Computed values

Compound & System & Functional & Remark & Core-level O 1s binding-energy shift (relative to its element's mean in the defect-free film) [eV] \\
\hline
non-crystalline InGaZnO4 & O atom (neighbours Ga at 1.87 Å (which has 4 O), Zn at 1.93 Å (4 O), In at 2.08 Å (5 O); 2.76 Å from the defect) at an O vacancy (charge +2; the missing O was bonded to 2 In and 1 Zn; nearest metals Zn at 2.0 Å, In at 2.1 Å, In at 2.3 Å, Zn at 2.7 Å and Zn at 3.1 Å) & LAK ΔSCF on r2SCAN geometries & not checked against measurements; a learned potential made the glass; without the cell's charged background, about 0.2 eV higher per unit of positive charge & 0.40 \\